DFT results

DFT (r2SCAN) predicts that the recoil ejection of F from the surface of F-modified Si(100) (6.8 F atoms/nm² added to the clean p(2×2) buckled-dimer surface) (kick along the outward normal to the F atom, which has 1 F-Si bond to the surface and is outermost, 1.18 nm² cell at 0 K) (remark: Bader's method divides the host's own bonds unreliably) has a mean partial charge from Bader analysis on the silicon attached to it before momentum transfer of 0.82 e.